Compound  Space group  System  Functional  Remark  Result
gaseous IrF(NH2)  -  name: amidofluoroiridium  binary-encounter-Bethe (BEB) theory on G0W0 levels//ωB97X-D3(BJ)  not checked against measurements; a ground state's spin is unsure  maximum total EI cross section 10.7 Å²; peak position of the electron-impact ionization cross section 80 eV
amorphous Ga2O3  -  14 O atoms (those within 4 Å of the defect) at an O vacancy (charge 0; the missing O was bonded to 3 Ga; nearest metals Ga at 1.4 Å, Ga at 1.8 Å, Ga at 2.2 Å, Ga at 2.8 Å and Ga at 3.0 Å)  r2SCAN  not checked against measurements; a learned potential made the glass  average initial-state O 1s BE shift vs. the same atoms in the defect-free cell 0.09 eV
ordered Hf₀.₅Zr₀.₅O₂  Pc, No. 7  Zr-site Y complexed with Hf-site Ta, polar orthorhombic phase, Hf and Zr in alternate (001) planes, charge +1, spin 1/2, about C1 symmetry, nucleus: Ta with 7 O at 1.92 to 2.26 Å, part of the defect, 4.84 Å from the atom with the most spin  PBEsol on HSE06 geometries  transition-metal guests' couplings missed their lab check; a lower, rearranged state exists; the isotropic part lacks core polarization  tantalum-181 axial hyperfine constant (A∥ − a)/2 0.23 MHz
rutile GeO₂  -  Ge-site Os, net spin moment: 3 μB for charge +1, 2 μB for charge 0  DD-r2SCAN  the spin is unsure; such values missed their lab check  Franck–Condon energy E_FC in final charge state +1, from the ground-state geometry of initial charge state 0 0.75 eV; Huang–Rhys factor S for relaxation in charge state +1 from the geometry of charge state 0 11; ħΩ (charge +1, +1/0 configuration coordinate) 61 meV; Franck–Condon energy E_FC in final charge state 0, from the ground-state geometry of initial charge state +1 0.76 eV; Huang–Rhys factor S for relaxation in charge state 0 from the geometry of charge state +1 11; ħΩ (charge 0, +1/0 configuration coordinate) 61 meV
NiF2(110)  -  reaction Ni* + 2 F* + 2 Hhfac(g) → Ni vacancy + Ni(hfac)2(g) + 2 HF(g) at a top Ni atom (originally bonded to 5 F), 1.20 nm² cell  r2SCAN+rVV10  this method missed its lab check on which materials etch; a structure isn't fully relaxed; another spin state is close in energy  energy of the overall reaction per atom removed 3.57 eV
bixbyite Y₂O₃  -  Y-site Sb, at the Y site with 6 O neighbors (average distance 2.28 Å), spin moment 0 μB in the 0 charge state and 1 μB in the -1 charge state, with the 0 charge state in a metastable structure  r2SCAN  one charge is never the lowest (negative U); such values missed their lab check  Franck–Condon energy E_FC in final charge state 0, from the ground-state geometry of initial charge state -1 1.77 eV
reaction Co(EtCp)2(g) + H2(g) + 2 SiH4(g) → CoSi2(s) + 7 C2H4(g)  -  -  ωB97M-V with measured sublimation enthalpies and rev-vdW-DF2's formation energy of the solid  this method missed its lab check  ΔH(298 K) of reaction -0.25 eV
Sc,V-codoped polar orthorhombic HfO₂ (Pca2₁) with 9.38% Sc and 9.38% V on the cation sites  -  unstressed, disorder represented by a single Hf₂₆Sc₃V₃O₆₄ quasirandom cell  PBEsol  not checked against measurements; uncertain, as one strain is very soft  Hill average of the bulk modulus, K_H 149 GPa; G_H 69 GPa
a shorted capacitor of tetragonal (P42/nmc) HfO2 (100) between Ta-ended TaN(111) electrodes  -  8 cation planes thick, clamped to the polar phase's lattice, pseudocubic indices, fourfold axis in the plane along the polar phase's long axis, rock-salt TaN strained to fit the film, abrupt single-domain model, planes counted from an interface, mean of both sides  r2SCAN+rVV10  not checked against measurements; an electrode reconstructed  layer-averaged cation Bader charge (cation layer 1) 2.10 e; layer-averaged cation Bader charge (cation layer 2) 2.65 e; layer-averaged cation Bader charge (cation layer 3) 2.66 e; layer-averaged cation Bader charge (cation layer 4) 2.66 e
SiH₃Cl adsorbed at the bare (1̄11) face of monoclinic HfO₂  -  coverage 0.76 per nm², reacted: split into SiH3 (on O) and Cl (on Hf), 1 Si-Cl bond opened  HSE06-D3//r2SCAN+rVV10  not checked against measurements; other products may be lower  ΔE_ads, reactive, from the gas phase (exothermic < 0) -2.48 eV
wet chemical oxidation of the Si-Ge bond in SiGe (cluster model SiF₃-Ge(GeH₃)₃) by HO₂⁻ in water  -  3 additional explicit water molecules, 1 M etchant, stepwise oxidation  PBE0-D3(BJ)/SMD//B3LYP-D4  this method missed its lab check  Gibbs free energy of the reactant complex relative to the separated reactants at 25 °C 25.1 kJ/mol; ΔG(INT) vs. separated reactants (adduct, 25 °C) -48.2 kJ/mol; Gibbs free energy change from the free reactants to the second transition state (Ge–O bond forms as the Si–Ge and O–O bonds break and hydrogen is transferred) at 25 °C -29.7 kJ/mol; Gibbs free energy of the product complex relative to the separated reactants at 25 °C -481.4 kJ/mol
reaction in which OH⁻ cleaves the B–O bond of the borosilicate glass model fragment B(OH)₂-OSi(OH)₃ in an aqueous medium  -  no further explicit solvent waters, etchant at 1 M, associative pathway  DLPNO-CCSD(T)/CBS//B3LYP-D4 plus ωB97M-V/SMD solvation  this method missed its lab check; with so few waters the separated reactants lie too high, so the etchant seems too reactive  Gibbs free energy of the reactant complex relative to the separated reactants at 25 °C -70.7 kJ/mol; Gibbs free energy of the first transition state (B-O bond formation and H transfer) relative to the separated reactants at 25 °C -24.1 kJ/mol; ΔG(INT) vs. separated reactants (adduct, 25 °C) -73.6 kJ/mol; ΔG of TS2 vs. separated reactants (B–O cleavage, 25 °C) -18.2 kJ/mol; Gibbs free energy of the product complex relative to the separated reactants at 25 °C -67.0 kJ/mol
gas-phase reaction PtF₆ + H₂O₂ → Pt(OOH)F₅ + HF  -  -  transition-state theory with Eckart tunneling on PBE0-D3(BJ)//ωB97X-D3(BJ)  the same calculation in ωB97M-V missed its lab check on rates; in ωB97M-V at 300 °C it's limited by collisions, so only an upper bound; overstated, as the saddle lies below the reactants; strong spin-orbit coupling is left out  log₁₀ of the rate coefficient in cm³ molecule⁻¹ s⁻¹ at 100 °C in the high-pressure limit -9.4; log₁₀ of the rate coefficient in cm³ molecule⁻¹ s⁻¹ at 200 °C in the high-pressure limit -9.3; log₁₀ of the rate coefficient in cm³ molecule⁻¹ s⁻¹ at 300 °C in the high-pressure limit -9.3; log₁₀ of the rate coefficient in cm³ molecule⁻¹ s⁻¹ at 400 °C in the high-pressure limit -9.3
rhombohedral Sb₂Te₃  -  Sb-site Ir  DD-RSH-CAM  this method missed its lab check  stable dopant charge state q (the only one) 0.00 e
amorphous In-Ga-Zn oxide (In:Ga:Zn = 1:3:2)  -  Ga atom (bonded to 4 O; 2.68 Å from the defect) at interstitial H (charge +1; as a hydroxyl; nearest metals Ga at 2.4 Å, In at 2.6 Å, Ga at 2.7 Å, Zn at 2.9 Å and Ga at 3.2 Å)  r2SCAN  not checked against measurements; a learned potential made the glass; without the cell's charged background, about 0.2 eV higher per unit of positive charge; with the core hole its sign may differ  initial-state Ga 1s core-level binding energy shift relative to the Ga average in the defect-free film 0.26 eV; initial-state chemical shift of the Ga 1s XPS binding energy from the same atom's defect-free value 0.17 eV
amorphous indium-gallium oxide (1:2 In:Ga)  -  O atom (bonded to 1 In and 2 Ga; 3.92 Å from the defect) at interstitial H (charge +1; as a hydroxyl; nearest metals Ga at 2.4 Å, In at 2.8 Å, Ga at 2.8 Å, In at 3.0 Å and Ga at 3.1 Å)  HSE06 on r2SCAN geometries  such values missed their lab check; a learned potential made the glass  oxygen-17 quadrupolar coupling C_Q 4.86 MHz
slab model of the orthorhombic Pca21 ZrO₂ (100) surface (free-standing, 6 cation layers)  -  clean 1×2 slab, polar direction c, 1 V_O and 1 substitutional Mg on Zr sites per 51 Å² cell, dopants in cation layer 2 (surface = 1)  PBEsol on r2SCAN+rVV10 geometries  the same calculation in r2SCAN+rVV10 missed its lab check; the doped film is only metastable with the dopants in the middle; includes a rearrangement of a face with the dopants in the middle  ΔE_seg from the slab center, negative if favorable -0.699 eV per Mg
cubic BN  -  Cr hopping between interstitial positions, path: the lowest for long-range travel, charge 0  r2SCAN  not checked against measurements  lowest eigenvalue of the saddle-point elastic dipole tensor relative to the orientation-averaged ground state (positive for lattice expansion) -29.1 eV; middle eigenvalue of ΔP = P_saddle − ⟨P_ground state⟩, with ⟨ ⟩ the average over orientations (positive for lattice expansion) 3.8 eV; highest principal value of the activation elastic dipole tensor (saddle point minus orientation-averaged ground state, positive for expansion) 44.6 eV
step H₂O* → OH* + H* on hfac-precovered Rh(111) (1.3 hfac/nm²)  -  1.57 nm² cell, hfac: hexafluoroacetylacetonate  optB88-vdW//rev-vdW-DF2  the same calculation in rev-vdW-DF2 missed its lab check on clean surfaces' barriers  barrier height from the adsorbed reactant to the transition state 1.33 eV; reverse reaction barrier with respect to separately adsorbed products 0.91 eV
the aqueous conversion of [Sc(SO4)2(H2O)4]⁻ (pentagonal bipyramidal, singlet, ligand bound by 3 sulfuryl O) to [Sc(SO4)2(H2O)3]⁻ (pentagonal bipyramidal, singlet, ligand bound by 4 sulfuryl O)  -  balanced by liquid water; ligand, in any protonation state: sulfate  r2SCAN-D4/SMD//B3LYP-D4 with no outer waters  not checked against measurements  standard Gibbs free energy change at 25 °C -4.8 kJ/mol
As₂Se₃  C2/m, No. 12  As-site K, 4i site, CN = 3 (Se), mean d = 2.47 Å  DD-RSH-CAM  this method missed its lab check  (0/−2) transition level above the valence band 0.23 eV; (0/−2) transition level below the conduction band 0.70 eV
unterminated amorphous Al₂O₃  -  recoil ejection of O from the surface, 1.11 nm² slab at 0 K, outermost O launched along the outward normal, 2 bonds to substrate Al  HSE06 on r2SCAN geometries  not checked against measurements; a learned potential made the glass  energy to remove a neutral O atom to infinity without relaxation 8.22 eV
bimolecular oxidative-addition reaction between Co(CO)₃(g) and HBr(g) producing CoHBr(CO)₃(g)  -  -  ωB97M-V//ωB97X-D3(BJ)  this method missed its lab check on transition metals' reaction enthalpies; the path may end in a higher isomer of the product  enthalpy change from reactants to products at 298 K -91.5 kJ/mol; Gibbs free energy change for the reaction at 100 °C and 1 bar -41.6 kJ/mol; Gibbs free energy change for the reaction at 200 °C and 1 bar -27.7 kJ/mol; Gibbs free energy change for the reaction at 300 °C and 1 bar -13.9 kJ/mol; Gibbs free energy change for the reaction at 400 °C and 1 bar -0.1 kJ/mol
gas-phase reaction Y(OMe)3 → YH(OMe)2 + HCHO  -  -  transition-state theory on ωB97M(2)//PBE0-D3(BJ)  not checked against measurements; the saddle lies below the separated products  log10 of the high-pressure-limit unimolecular rate constant k∞ in s⁻¹ at 200 °C -10.8; log10 of the high-pressure-limit unimolecular rate constant k∞ in s⁻¹ at 300 °C -5.6; log10 of the high-pressure-limit unimolecular rate constant k∞ in s⁻¹ at 400 °C -2.0
m-ZrO₂  -  Zr-site La complexed with O-site C, charge 0, spin 1/2, on the O site with 4 Zr at a mean 2.21 Å, about C1 symmetry, nucleus: O with 1 C at 1.39 Å and 3 Zr at 2.23 to 2.45 Å, 1.39 Å from the atom with the most spin  HSE06  -  a_iso(¹⁷O) -23.2 MHz; ¹⁷O anisotropic HFCC A_aniso (A∥ = A_iso + 2A_aniso) -33.7 MHz; ¹⁷O quadrupole coupling constant -6.76 MHz; asymmetry parameter of the electric-field-gradient (EFG) tensor 0.08; Voronoi spin population of the atom 0.190 electrons; PAW-sphere s spin population of the atom 0.004 electrons
Si₄O₅N₂/Si(001) stack  -  O atom (bonded to 2 Si at 1.62 to 1.64 Å with an angle of 167°; 5.4 Å from the defect's centre; 0.5 Å into the amorphous Si4O5N2 from the interface) at an N vacancy (charge 0; spin moment 1 μB; 1.6 Å into the amorphous Si4O5N2 from the interface) in a stack  HSE06  one small model of the interface; the carrier is trapped on other atoms nearby  ground-state O partial charge from intrinsic atomic orbitals -0.89 e
nitrogen diffusion along the Σ11 (113)[11̄0] symmetric tilt grain boundary in face-centered cubic gold  -  -  PBEsol  the same calculation in r2SCAN missed its lab check  diffusion activation energy along [11̄0], including any defect formation 0.74 eV; diffusion activation energy along [332̄], including any defect formation 0.86 eV; activation energy in the easiest direction minus the bulk value 0.01 eV; lowest grain-boundary diffusion activation energy relative to bulk, including the segregation energy -0.49 eV
amorphous SiO₂ with 4.1 OH groups/nm²  -  surface O atom (bonded to Si, and to Al of the adsorbate; 0.4 Å below the adsorbate-free surface's top heavy atom) beside the adsorbed product of the step O-H* + (O)2AlMe* → (O)3Al* + CH4 (earlier: AlMe3 monomer binds at O-H and loses Me as CH4, then the grafted group loses Me as CH4 to another O-H), surface coverage 0.69 nm⁻²  HSE06 ΔSCF on r2SCAN+rVV10 geometries  its lab check passed, but had no case like this; one small patch, and a learned potential made the glass; the surface is metastable, as it has a lower form; the product may have lower forms  O 1s binding energy (referenced to the vacuum level of the adsorbate-free surface, calibrated to one measured line) 537.35 eV; O 1s chemical shift referenced to the substrate's own O 1s line -0.82 eV
the gas-phase oxidative addition Ir(hfac)(CO)2 + CH3OH → IrH(CH3O)(hfac)(CO)2  -  hfac: hexafluoroacetylacetonate  transition-state theory with Eckart tunneling on PBE0-D3(BJ)//ωB97X-D3(BJ)  the same calculation in ωB97M-V missed its lab check on rates; may be far slower at low pressure  log₁₀ of the rate coefficient in cm³ molecule⁻¹ s⁻¹ at 100 °C in the high-pressure limit -35.3; log₁₀ of the rate coefficient in cm³ molecule⁻¹ s⁻¹ at 200 °C in the high-pressure limit -31.0; log₁₀ of the rate coefficient in cm³ molecule⁻¹ s⁻¹ at 300 °C in the high-pressure limit -28.1; log₁₀ of the rate coefficient in cm³ molecule⁻¹ s⁻¹ at 400 °C in the high-pressure limit -26.0
amorphous gallium-zinc oxide (5:1 Ga:Zn)  -  O atom (neighbours Ga at 1.86 Å (which has 4 O), Ga at 1.90 Å (5 O), Ga at 1.99 Å (5 O)), no defects, quench #5  r2SCAN  not checked against measurements; a learned potential made the glass  initial-state O 1s core-level binding energy shift relative to the O average in the defect-free film 0.31 eV
N₂H₄* → 2 NH₂* on Cl-precovered Mo(321) (7.2 Cl/nm²)  -  slab cell with a surface area of 1.11 nm²  harmonic transition-state theory on rev-vdW-DF2  this method missed its lab check on clean surfaces' barriers; any barrier to entering the layer is left out  log10 γ (reaction probability per gas-phase collision with the surface, no blocking by the layer, 300 °C) 0.0
the reaction Ru(cymene)(chd)* → Ru(cyclo[C(C(CH3)2)CHCHC(CH3)CHCH])(chd)* + H* on Ru(10-11)  -  chd: 1,3-cyclohexadiene, cymene: p-cymene  optB88-vdW//rev-vdW-DF2  this method puts whole depositions too far uphill; an adsorbate's ring lies on the surface, and has nearly left its metal  ΔE of reaction with adsorbates at infinite separation -3.42 eV